DFT results

Within rVV10, HSbS₂ (space group #12) (remark: doubtful) is found to have a direction-averaged hole mass m_h (harmonic mean) of 1.030 m_e.
FrKCl₂ (space group #166) was studied in PBEsol (remark: doubtful), where its direction-averaged hole mass m_h (harmonic mean) equals 1.476 m_e.
Within LAK, AlAsO₄ (space group #65) is found to have a direction-averaged hole mass m_h (harmonic mean) of 1.304 m_e.
LiBa₄AuC₂O₁₀ (space group #121) was studied in r2SCAN, where its direction-averaged hole mass m_h (harmonic mean) equals 4.569 m_e.